[PBEsol] CuNi in P-6m2: V/N = 10.8 A^3/atom
[PET-OMat-S (machine-learned potential)] Sn2Ge5C in P3m1: V/N = 23.9 A^3/atom
[PBEsol] Al2YLaO6 in Imm2, ε_[001] = -1.5%, uniaxial: largest Al–ligand distance in the first coordination shell = 1.931 Å, mean lateral strain ε_lat = 0.405 %
[PBE] VSSe in P-3m1 (remark: doubtful: it includes the strain energy of another functional's geometry): formation enthalpy = -0.83 eV atom⁻¹